First-principles data

[rev-vdW-DF2] Al(C2H5)Cl on Al-terminated D0₂₃-ZrAl3(110) (remark: this method missed its lab check): formation energy (reference phases: Al(s), CH4(g), HCl(g), H2(g)) = -0.92 eV
[r2SCAN on HSE06 geometries] A-lanthanum(III) oxide, Ge–Si complex (Ge_La–Si_La), charge +1, spin 1/2, about C1 symmetry, nucleus: O with 1 Si at 1.67 Å and 2 La at 2.42 to 2.43 Å, 2.77 Å from the atom with the most spin (remark: this charge is never the stable one): ¹⁷O quadrupole coupling constant = -2.12 MHz, local spin population from Voronoi analysis = 0.051 electrons
[r2SCAN with half a core hole] amorphous InGaZnO4 of low density (5.24 g/cm³), O atom (neighbours Ga at 1.85 Å (which has 4 O), Zn at 1.93 Å (4 O), In at 2.17 Å (6 O); 3.27 Å from the defect) at an O vacancy (charge 0; the missing O was bonded to 1 Ga and 2 Zn; nearest metals Ga at 1.6 Å, Zn at 1.7 Å, Zn at 2.1 Å, Zn at 2.9 Å and Ga at 3.0 Å) (remark: such values missed their lab check; a learned potential made the glass; includes a lasting rearrangement of the glass): change in oxygen K-edge X-ray absorption onset energy from that of the same atom without the defect = 0.47 eV, centre-of-gravity shift of the O K-edge absorption spectrum with respect to the same atom in the defect-free cell = 0.09 eV
[r2SCAN+rVV10] pristine rutile GeO2(110) after substitution of 2 Cl for each of 0.9 O/nm², reaction O(surface) + 2 HCl(g) → 2 Cl(surface) + H2O(g), 1.07 nm² surface cell (remark: not checked against measurements; sensitive to the slab's thickness): integral reaction energy at this coverage, averaged from zero coverage = -1.26 eV
[DD-PBE0 on HSE06 geometries] wurtzite AlN (P63mc), Ge on Al's site next to O on N's site, charge +1, spin 1/2, about Cs symmetry, nucleus: Al with 1 O at 1.83 Å and 3 N at 1.86 to 1.89 Å, 3.29 Å from the atom with the most spin, mean of 2 alike (remark: this charge is never the stable one): ²⁷Al nuclear quadrupole coupling constant (NQCC) = 7.60 MHz, local spin population from Voronoi analysis = 0.005 electrons
[DFT (PBEsol)] Si(100)-(2×1), with one H on each dimer atom, band of the C-C stretch of CH bonded to two C (mixed with the bend of CH bonded to two C; 2 modes per cell) at the reacting site after the step Si-H* + Ir(acac)3 → Si-Ir(acac)2* + Hacac, 1.2 nm² cell (remark: the product may have lower forms): average length of the bonds undergoing the stretching vibration = 1.403 angstrom
[r2SCAN on r2SCAN+rVV10 geometries] clean (100)-oriented TiN surface, F atom (bonded to Ta) of intact adsorbed TaF5, areal coverage of 0.86 per square nanometer: ground-state QTAIM charge of F = -0.66 e, Bader charge on F in the core-hole state, including the charge of the hole = 0.02 e, adsorbate's uptake of Bader electrons in response to core ionisation (overstates the charge transfer) = 0.81
[HSE06 + transition-state theory with a kT/h prefactor] Ge_2Si≡Ge• defect near the interface of SiO2 on unstrained Si0.25Ge0.75(001), 0.5 Å into the Si0.25Ge0.75 from interface 2, total charge 0, reaction: Ge• + HF → Ge-F + H (remark: one path at one site in one model; the released atom ends up bonded, not free; not checked against measurements): log10 kf (kf in s⁻¹, ZPE-corrected) at 125 °C = -2.3, log10 kf (kf in s⁻¹, ZPE-corrected) at 400 °C = 4.2, log10(k_rev/s⁻¹) with zero-point energy correction at 125 °C = -4.6, log10(k_rev/s⁻¹) with zero-point energy correction at 400 °C = 2.8
[DFT (r2SCAN)] magnesium monoxide (MgO) (Fm-3m, No. 225), F–H complex (F_O–H_i), charge 0, C3v symmetry, atom: the defect's H, with 3 Mg and 1 F as neighbours: Einstein frequency along the stiffest axis (all other atoms fixed) = 1607 cm-1, single-atom vibrational frequency along the axis of intermediate stiffness with all other atoms frozen = 1604 cm-1, lowest vibrational wavenumber from the single-atom partial Hessian (all other atoms frozen) = 1354 cm-1
[B3LYP-D4/C-PCM with no outer waters] [Ru(NO3)2(OH)(H2O)3] in aqueous solution, octahedral, doublet, ligand bound by 2 O; ligand, in any protonation state: nitrate: shortest bond length d(Ru–O) between the Ru centre and the ligand = 2.035 angstrom, longest Ru–O_L bond length = 2.108 angstrom, bond distance between ruthenium and the hydroxyl oxygen = 1.920 angstrom, shortest Ru–OH2 bond length = 2.074 angstrom, longest Ru–O(aqua) distance = 2.108 angstrom
[optB88-vdW//rev-vdW-DF2] SiCl3 on Ni-terminated δ-Ni2Si(100) (b < a < c setting) with 3.8 SiCl nm⁻² preadsorbed, surface cell area 1.05 nm² (remark: the same calculation in rev-vdW-DF2 missed its lab check on clean surfaces): reaction energy to form it from the gases HCl, SiH4 and H2 = -4.15 eV, ΔE_ads relative to the clean surface (positive = weaker adsorption) = -0.12 eV
[PBEsol on r2SCAN geometries] Mo3Al (Pm-3n, No. 223), Nb at the Al position (remark: not checked against measurements): solution energy of Nb relative to bulk Nb and bulk Al = 1.67 eV
[ωB97X-D3(BJ)] transition state of the gas-phase oxidative addition Pt(CH3)2(cod) + CH3CH2I → Pt(C2H5)(CH3)2(cod)I, singlet path; cod: 1,5-cyclooctadiene: interatomic distance R(C-I) of the cleaving bond = 2.49 angstrom, bond order (Mayer) of the C–I bond undergoing cleavage = 0.62, forming Pt–C bond length = 2.43 angstrom, Mayer bond order of the incipient Pt···C bond = 0.41, forming Pt–I bond length = 2.64 angstrom, Mayer bond order of the incipient Pt···I bond = 0.54
[r2SCAN-D4//ωB97X-D3(BJ)] SiH3N(CH2)(CH3) + HBr abstraction channel of the gas-phase Br + SiH3N(CH3)2 reaction: 298 K reaction enthalpy = -0.2 kJ/mol
[harmonic transition-state theory on r2SCAN+rVV10//rev-vdW-DF2] reaction Cu(hfac)(cod)* + H* → Cu(cod)* + Hhfac* on Al/Cu-terminated η2-CuAl(001) (axes b < c < a), Hhfac: hexafluoroacetylacetone (enol), cod: 1,5-cyclooctadiene, hfac: hexafluoroacetylacetonate (remark: the same calculation in rev-vdW-DF2 missed its lab check on barriers; an adsorbed state has a lower form, perhaps behind a barrier; a lower path, on which other bonds change too, may exist; the path's real top is probably higher; probably too high; only an estimate, as no saddle converged): log10 of the site-normalized forward rate constant in s⁻¹ at unit coverages, 200 °C = -0.6, log10 of the site-normalized forward rate constant in s⁻¹ at unit coverages, 300 °C = 2.0, log10 of the site-normalized forward rate constant in s⁻¹ at unit coverages, 400 °C = 3.8
[r2SCAN+rVV10//rev-vdW-DF2] an adlayer of IrCp on Ir(100), 1.86 nm² cell (remark: not checked against measurements; a forced packing, past saturation): average formation energy per adsorbate at a coverage of 5.4 nm⁻², relative to bulk Ir and gas-phase CH4 and H2 = 6.34 eV
[PBEsol on HSE06 geometries] monoclinic zirconium oxide, Ge–N complex (Ge_Zr–N_O), q = 0, S = 1/2, 3-fold coordinated O site with a mean Zr–O distance of 2.09 Å, approximate C1 symmetry (remark: this charge is never the stable one): total spin population on the Ge atoms = -0.01 electrons, total spin population on the N atoms = 0.83 electrons, total spin population on the O atoms = 0.19 electrons, total spin population on the Zr atoms = -0.01 electrons
[HSE06 ΔSCF on r2SCAN geometries] amorphous InGaZnO_x (In/Ga/Zn molar ratio 5/1/6), In atom (neighbours O at 2.05, 2.11, 2.12, 2.22 and 2.26 Å; nearest metal Zn at 3.01 Å; 2.66 Å from the defect) at interstitial H (charge +1; as a hydroxyl; nearest metals Ga at 2.6 Å, In at 2.7 Å, In at 2.8 Å, In at 2.9 Å and Zn at 3.3 Å) (remark: not checked against measurements; a learned potential made the glass; without the cell's charged background, about 0.2 eV higher per unit of positive charge): EB(In 3d) − ⟨EB(In 3d, defect-free film)⟩ = 0.53 eV
[optB88-vdW//rev-vdW-DF2] reaction Ru(C6H6)(chd)* → Ru(cyclo[CH2CHCHCHCHCH])(C6H6)* + H* on Al-terminated RuAl(100) precovered with 1.2 chd per nm², 1.61 nm² cell, chd: 1,3-cyclohexadiene (remark: the same calculation in rev-vdW-DF2 missed its lab check on clean surfaces' barriers): activation energy from the adsorbed reactant = 1.34 eV, apparent activation barrier, referenced to the gas-phase reactant = 0.40 eV, transition-state energy relative to that on the clean surface, both referenced to the gas phase = 0.35 eV
[HSE06 on r2SCAN geometries] amorphous InGaZnO_x (In/Ga/Zn molar ratio 1/3/6), O atom (bonded to 4 Zn; 2.96 Å from the defect) at an O vacancy holding one H (charge -1; as H on metal; the missing O was bonded to 2 Ga and 2 Zn; nearest metals Zn at 1.8 Å, Zn at 2.2 Å, Ga at 2.7 Å, Ga at 3.1 Å and Ga at 3.4 Å) (remark: such values missed their lab check; a learned potential made the glass; it may ionize in a larger cell; metals trap two of the electrons, and in HSE06 such forms are almost never as stable as charge +1; the sign means little, as η is near 1): ¹⁷O QCC (C_Q) = 1.27 MHz
[r2SCAN+rVV10] HfF4(100), ligand transfer F* + Sn(CH3)4 → CH3* + SnF(CH3)3, which hands CH3 to a top Hf atom (originally bonded to 6 F), 1.52 nm² cell (remark: this method missed its lab check on barriers): energy barrier from the adsorbed state = 0.52 eV, transition state energy with respect to the separated reactants = -0.04 eV, activation energy of the reverse reaction, measured from the adsorbed products = 0.62 eV
[PBEsol on HSE06 geometries] wurtzite GaN (P63mc), Be on Ga's site next to Mn on Ga's site, charge -1, spin 2, about Cs symmetry, nucleus: Ga with 4 N at 1.92 to 1.96 Å, 3.23 Å from the atom with the most spin, mean of 2 alike: ⁶⁹Ga quadrupolar coupling constant CQ = -4.98 MHz, local spin population from Voronoi analysis = 0.012 electrons
[r2SCAN on HSE06 geometries] zinc-blende boron nitride, C–vacancy complex (C_N–V_B), charge -1, spin 1/2, about Cs symmetry, nucleus: C with 3 B at 1.56 Å, part of the defect, 2.75 Å from the atom with the most spin: local spin population from Voronoi analysis = -0.003 electrons
[HSE06 (relaxed in HSE06)] interstitial Cl in amorphous In-Ga oxide (In:Ga = 1:2), at a site where it rests at charge -1 as a chloride ion, with Cl bonded to In at 2.56 Å, In at 2.56 Å, In at 2.73 Å, Fermi level at the conduction band minimum, against ½Cl2 (remark: a learned potential made the glass; not checked against measurements; one site in one model; includes a lasting rearrangement of the glass): formation energy at charge -1 = -0.52 eV
[ωB97M-V//r2SCAN+rVV10] SiHCl3 on F-functionalized α-cristobalite SiO2(101) (4.9 F per nm²), molecular adsorption, coverage 0.61 nm⁻² (remark: not checked against measurements): adsorption energy, defined as E(adsorbate/surface) − E(surface) − E(free adsorbate) = -0.38 eV
[DFT (r2SCAN)] amorphous In-Zn oxide (In:Zn = 2:1), O atom (bonded to 3 In; 3.27 Å from the defect) at interstitial H (charge -1; as a hydroxyl; nearest metals Zn at 2.4 Å, In at 2.5 Å, Zn at 2.6 Å, In at 2.8 Å and In at 3.1 Å) (remark: such values missed their lab check; a learned potential made the glass; metals trap two of the electrons, and in HSE06 such forms are almost never as stable as charge +1; includes a lasting rearrangement of the glass): ¹⁷O QCC (C_Q) = 4.30 MHz, EFG asymmetry parameter η = 0.20
[ωB97X-D3(BJ)] the gas-phase protolysis MoClF3 + HF → MoF4 + HCl: activation entropy ΔS‡ at 298 K and 1 bar (triplet pathway, relative to isolated reactants) = -141.4 J/(mol K), zero-point vibrational energy (ZPVE) contribution to the enthalpy of activation from the isolated reactants on the triplet surface = 1.5 kJ/mol
[HSE06-D3(BJ)//r2SCAN+rVV10] β-ZrF4(100) decorated with a single ZrF4 unit, reaction Zr(HCOO)2* + 2 F* → ZrF2(HCOO)2(g) at the added Zr atom (originally bonded to 6 F), 1.54 nm² surface cell (remark: not checked against measurements): etch product desorption energy = 2.87 eV
[ωB97M-V/C-PCM//B3LYP-D4] the aqueous cleavage of the Si-N bond of Si(OSiH3)2(NH2)-NHSiH3 (a cluster model of silicon oxynitride) by H2PO4⁻, 3 further explicit waters, etchant at 1 mol/L, associative path (remark: this method missed its lab check): Gibbs energy change ΔG for forming the prereaction complex from the separated reactants at 25 °C = 17.7 kJ/mol, ΔG of the first intermediate (adduct) vs. separated reactants at 25 °C = -8.8 kJ/mol, Gibbs free energy of the second transition state (H transfer) relative to the separated reactants at 25 °C = 25.1 kJ/mol, ΔG of the second intermediate vs. separated reactants (adduct, 25 °C) = 20.6 kJ/mol, G_rel of the 3rd TS (Si-N bond-breaking step, T = 25 °C, zero at isolated reactants) = 37.7 kJ/mol, Gibbs energy ΔG of the post-reactive complex relative to the reactants at infinite separation (25 °C) = -45.1 kJ/mol
[DFT (r2SCAN)] rhombohedral lanthanum aluminum oxide, N–Si complex (N_O–Si_Al), charge +4, C1 symmetry, local vibrational mode: the highest of 5 found about its light atoms: fractional contribution of the defect's silicon atom to the kinetic energy of the mode = 0.36, kinetic energy distribution (KED) fraction for the more strongly contributing of 2 O atoms located 1.60 Å from the defect Si = 0.34, KE(O)/KE(mode) for O at 1.60 Å from defect Si (lower ratio of 2 such atoms) = 0.13, fractional contribution of the defect's nitrogen atom to the kinetic energy of the mode = 0.12, angle of the mode eigenvector to the crystallographic c axis at the defect's silicon atom = 52 deg
[HSE06 (partly with r2SCAN force constants) + T-matrix and Boltzmann transport] alpha-germanium, Ir at a substitutional site, charge state -1, free-carrier scattering neglected, defect concentration 1 × 10²⁰ cm⁻³ (remark: the same calculation in r2SCAN missed its lab check on dopants that give free carriers; rough, as its electronic state depends on the k-points; rough, as an atom is too loosely held to be harmonic; the force constants are rough): κL (300 K, boundary MFP 20 nm) = 6.32 W/mK, κL (300 K, boundary MFP 100 nm) = 11.0 W/mK, κL (300 K, boundary MFP 1000 nm) = 14.6 W/mK
[HISS] an O vacancy near the interface of GeO2 on Ge(001), 4.8 Å into the amorphous GeO2 from interface 1, at a site bonded to 2 Ge (remark: one site in one model; not converged with the cell's size; the same calculation in HSE06 missed its lab check): effective correlation energy U_eff at charge state +1 = 0.96 eV